{"compound": "α-cristobalite SiO2(101) with 4.9 single silanols per nm²", "system": "band of the torsion of OH bonded to Zr (one mode per cell) at the reacting site after the step Zr-O-H* + Hf(NMe2)4 → Zr-O-Hf(NMe2)3* + HNMe2 (earlier: ZrCl4 binds at O-H and loses Cl as HCl, then H2O replaces the grafted group's Cl with OH, releasing HCl (three times)), 1.6 nm² cell", "method": "rev-vdW-DF2", "remark": "not checked against measurements; the product may have lower forms; less sure, as it couples to atoms that were held", "infrared intensity (per cell, field normal to the surface) [km/mol]": 61}
{"compound": "GaN", "system": "In_Ga-V_Ga pair, charge 0, spin 3/2, about Cs symmetry, nucleus: N with 3 Ga at 1.94 Å, with the most spin", "method": "r²SCAN on HSE06 geometries", "remark": "in a test radical the isotropic part was over 25% off the all-electron value", "isotropic ¹⁴N hyperfine coupling a [MHz]": 19.1, "axial ¹⁴N hyperfine coupling b (A∥ = a + 2b) [MHz]": 11.8}
{"compound": "Ge(111) with one Br on each top Ge atom", "system": "etch step (*Ge)2GeBr2 + HF(g) → (*Ge)GeBr2F + *GeH (HF breaking the Ge-Ge back bond; once the site has reacted with 1 Br2), A = 1.25 nm² per surface cell", "method": "RPBE//r²SCAN+rVV10", "remark": "not checked against measurements; an adsorbed atom starts beneath the surface; includes the strain of a crowded layer; its electronic state is in doubt; other bonds change too; the path was followed in a higher electronic state", "reaction energy (from the separated reactants to the product) [eV]": -1.74}
{"compound": "alpha-Al2O3", "system": "Fe_i, neutral defect with 2 unpaired electrons, concentration 1 × 10²⁰ cm⁻³, directionally averaged", "method": "r²SCAN + T-matrix and Boltzmann transport", "remark": "this method missed its lab check; leaves out scattering by the defect's spin or reorientation; may not be converged in the phonon mesh", "lattice thermal conductivity at 300 K (with only the defect's force-constant change, as if it had no mass) [W/(m K)]": 27.0}
{"compound": "the reaction ZrCp2Cl2* + SiI3* → ZrCp2Cl* + SiClI3* on Si-terminated ZrSi2(021) (axes c < a < b)", "method": "harmonic transition-state theory on RPBE//rev-vdW-DF2", "remark": "close to its periodic image, so may depend on the cell's size; only an estimate, as no saddle converged", "log10 of the forward rate constant in s⁻¹ (200 °C, per site at unit coverages)": 3.3, "log10 of the forward rate constant in s⁻¹ (300 °C, per site at unit coverages)": 5.2, "log10 of the forward rate constant in s⁻¹ (400 °C, per site at unit coverages)": 6.3, "log10 of the backward rate constant in s⁻¹ (300 °C, per site at unit coverages)": 13.1}
{"compound": "monoclinic HfO2", "space_group": "P21/c", "system": "Sc on Hf's site next to interstitial H, charge +1, spin 1/2, about C1 symmetry, nucleus: Sc with 7 O at 2.10 to 2.27 Å and 1 H at 2.27 Å, part of the defect, 2.27 Å from the atom with the most spin", "method": "HSE06", "remark": "transition-metal guests' couplings missed their lab check", "isotropic ⁴⁵Sc hyperfine coupling a [MHz]": -10.1, "axial ⁴⁵Sc hyperfine coupling b (A∥ = a + 2b) [MHz]": -0.31}
{"compound": "Rh(111) + 4.0 Cl/nm² (adsorbed on the bare surface)", "system": "reaction 1/2 Cl2(g) → Cl(surface), A = 0.75 nm² per surface cell", "method": "rev-vdW-DF2//r²SCAN+rVV10", "remark": "r2SCAN+rVV10 missed its lab check; r2SCAN+rVV10's magnetism here may be an artefact", "mean reaction energy (from zero up to this coverage) [eV]": -2.14, "mean reaction energy (from 1.3 per nm² up to this coverage) [eV]": -2.13}
{"compound": "4H-SiC", "space_group": "P63mc, No. 186", "system": "Mg_Si-H_i pair, most stable geometry for each charge state", "method": "DD-r²SCAN", "remark": "not checked against measurements", "lowest principal value of the elastic dipole (positive if it expands the crystal) (charge -1, Fermi level at the valence band top) [eV]": 11.1, "middle principal value of the elastic dipole (positive if it expands the crystal) (charge -1, Fermi level at the valence band top) [eV]": 15.4, "highest principal value of the elastic dipole (positive if it expands the crystal) (charge -1, Fermi level at the valence band top) [eV]": 18.1}
{"compound": "uncovered (111) face of aluminum", "system": "band of the rock of CH3 bonded to Si (mixed with the antisymmetric Si-C stretch of CH3 bonded to Si; the 2nd highest in wavenumber of 3 such; 2 modes per cell) at the reacting site before the step SiMe3* → SiMe2* + Me* (earlier: SiMe3(NMe2) dissociates at its bond to NMe2), A_cell = 1.1 nm²", "method": "r²SCAN+rVV10", "remark": "not checked against measurements", "infrared intensity (per cell, field normal to the surface) [km/mol]": 0.2}
{"compound": "short-circuited TiN(111)/ZrO2(001)/TiN(111) capacitor with a polar Pca2_1 film and Ti-terminated electrodes", "system": "8 cation planes thick, rock-salt TiN strained to fit the film, abrupt single-domain model, polarization counted from cubic fluorite, with 1/2 O added and 1/2 H added for each outermost cation at its top interface, polarized toward the top interface", "method": "PBEsol with a finer k-mesh on r²SCAN+rVV10 geometries", "remark": "not checked against measurements; includes any change in the interface's reconstruction", "energy change from the stoichiometric interface (relative to O2 and H2 at 0 K, uncorrected) [eV per OH added]": -6.01}
{"compound": "a-InGaZnO (In:Ga:Zn = 1:4:1)", "system": "In atom (bonded to 6 O; 2.76 Å from the defect) at interstitial H (charge -1; as a hydroxyl; nearest metals Ga at 2.5 Å, Ga at 2.6 Å, In at 2.8 Å, Ga at 2.8 Å and Ga at 3.6 Å)", "method": "HSE06 on r²SCAN geometries", "remark": "such values missed their lab check, which had only other elements; a learned potential made the glass; metals trap two of the electrons, and in HSE06 such forms are almost never as stable as charge +1; the sign means little, as η is near 1", "quadrupole coupling C_Q of ¹¹⁵In [MHz]": -166}
{"compound": "amorphous In-Zn oxide (In:Zn = 5:1)", "system": "O atom (bonded to 2 In and 2 Zn at 1.97 to 2.18 Å), defect-free, quenched sample 5", "method": "HSE06 on r²SCAN geometries", "remark": "such values missed their lab check; a learned potential made the glass; the sign means little, as η is near 1", "quadrupole coupling C_Q of ¹⁷O [MHz]": -1.53}